DFT results

When cubic Sn3As4 (P-43m, #215) (temperature: 900, bands: hse06, carriers: electrons, doping: 19) is calculated with AMSET without the carriers' screening of phonons (r²SCAN's bands fitted to HSE06's, with spin-orbit coupling), the polar optical phonon scattering rate of electrons in the pure crystal at 900 K is 27.7 per ps and the thermoelectric power from AMSET for 10¹⁹ electrons/cm³ at 900 K is -365 μV K⁻¹.